First-principles data

Calculations on ilmenite-type zinc metasilicate (11-20) [#148] (9.5 Å slab) with TM (remark: doubtful: it includes the strain energy of another functional's geometry) yield a surface energy of 1.49 J/m2.